Calculated properties

InGaZnO4 in the amorphous phase, O atom (of a hydroxyl; neighbours Zn at 1.97 Å (which has 4 O), Zn at 2.15 Å (5 O), Ga at 2.18 Å (6 O); H at 0.983 Å; 0.98 Å from the defect) at interstitial H (charge -1; as a hydroxyl; nearest metals Zn at 2.5 Å, Ga at 2.6 Å, Ga at 2.6 Å, Zn at 2.7 Å and In at 3.0 Å)
functional: r²SCAN
remark: not checked against measurements; a learned potential made the glass; it may ionize in a larger cell; metals trap two of the electrons, and in HSE06 such forms are almost never as stable as charge +1; includes a lasting rearrangement of the glass; without the cell's charged background, about 0.2 eV higher per unit of positive charge; with the core hole its sign may differ
initial-state contribution to the O 1s binding energy shift from the average over O atoms in the defect-free film: 0.28 eV
initial-state O 1s core-level binding energy shift relative to the same atom in the defect-free structure: 1.02 eV